Calculated properties

r²SCAN shifted to the HSE06 gap gives Li2SrAsH [Cmcm] a refractive index n_a at 589 nm of 2.80, a n_b(589 nm) of 2.88 and a RI at 589 nm (along c) of 3.01.

r²SCAN+rVV10 shifted to the HSE06 gap gives Rb2AgH3 [Fmmm] a refractive index n_a at 589 nm of 1.76, a n_b(589 nm) of 1.81 and a RI at 589 nm (along c) of 1.79.

r²SCAN shifted to the HSE06 gap predicts that double perovskite La2MgGeO6 has a real part of the refractive index at 589 nm with the electric field perpendicular to c of 2.06 and a RI at 589 nm (along c) of 2.02.

r²SCAN shifted to the HSE06 gap with spin–orbit coupling predicts that PbBiO2At [I4mm] has a real part of the refractive index at 589 nm with the electric field perpendicular to c of 3.10 and a RI at 589 nm (along c) of 3.11.

r²SCAN+rVV10 shifted to the HSE06 gap gives TiS2I2 [C2/m] an index of refraction at 589 nm for light polarized 44° from the c-axis of 2.60, a n_b(589 nm) of 2.75 and a refractive index at 589 nm in a direction 24° from the a axis of 2.97.

r²SCAN shifted to the HSE06 gap gives Na3LiMo2O8·6H2O [R3c] a real part of the refractive index at 589 nm with the electric field perpendicular to c of 1.68 and a RI at 589 nm (along c) of 1.70.

r²SCAN shifted to the HSE06 gap predicts that KNi2S3 [R-3m] has a real part of the refractive index at 589 nm with the electric field perpendicular to c of 3.20 and a RI at 589 nm (along c) of 2.49.

r²SCAN+U shifted to the HSE06 gap gives ZnNiVO4 [Imma] a refractive index n_a at 589 nm of 2.18, a n_b(589 nm) of 2.28 and a RI at 589 nm (along c) of 2.54.